hexagonal U3O8 by BEEF-vdW → largest spin moment on one atom 0.735 μB
Co4Cu3 intermetallic (I4/mmm), -3% strain applied along the [100] axis by MACE-MPA-0 (machine-learned potential) → volume 11.3 Å³ per atom